tetragonal BaNi₂As₂ (space group I4/mmm), (101) surface plane, 11.6 Å film / PW91 (remark: doubtful: it includes the strain energy of another functional's geometry) / surface energy 0.59 J/m2
CsCl-type cobalt monosilicide (space group Pm3̄m), (110) surface plane, 11.7 Å film / GGA-PBEsol / surface energy 1.12 J/m2